Calculated properties

formula	method	remark	shortest distance to an Cu atom at the transition state of the lowest-barrier hop [Å]	height above the topmost atom of the clean surface at the saddle point of the lowest-barrier hop [Å]	net Bader charge at the saddle point of the lowest-energy hopping path [e]	unsigned Hirshfeld spin moment of the adatom in the transition state for the easiest hop [μ_B]
single Cu adatom on Cu(100) with 25% of the surface-layer atoms replaced by Pt	r2SCAN+rVV10	the added element's arrangement is assumed	2.26	1.71	0.12	0.00